Within PBEsol, monoclinic Sc3Zr (No. 11) (remark: doubtful: the average over energy may be far from the value at the Fermi level itself, and can even change the other way) is found to have a density of states within about 0.4 eV of the Fermi energy of 1.504 states/eV per atom.
Ce2IrPtSi2 (Imm2) (1 + 1 superlattice) was studied in TM, where its density of states within about 0.4 eV of the Fermi energy equals 2.163 states/eV per atom.
Within MS-PBEl, TaTiCo2 (P4/mmm) (1 + 1 superlattice) is found to have a density of states within about 0.4 eV of the Fermi energy of 0.724 states/eV per atom, an electron spin polarization in an energy window around EF of 66.11 % and a maximum site-projected spin moment of 1.429 μB.
orthorhombic SnSb (No. 51) (superlattice, 3/3 stacking) was studied in rSCAN (remark: doubtful), where its density of states within about 0.4 eV of the Fermi energy equals 0.443 states/eV per atom.
monoclinic BaNiPdGa (No. 11) (superlattice, 2/2 stacking) was studied in optPBE-vdW, where its density of states within about 0.4 eV of the Fermi energy equals 0.568 states/eV per atom.
TiNbNi2Cu2 (P-3m1) was studied in PBEsol, where its density of states within about 0.4 eV of the Fermi energy equals 0.890 states/eV per atom.
rhombohedral NbB2 (No. 166) was studied in LDA, where its density of states within about 0.4 eV of the Fermi energy equals 0.151 states/eV per atom.
cubic HfPdNiZn (No. 216) was studied in OFR2, where its density of states within about 0.4 eV of the Fermi energy equals 0.610 states/eV per atom.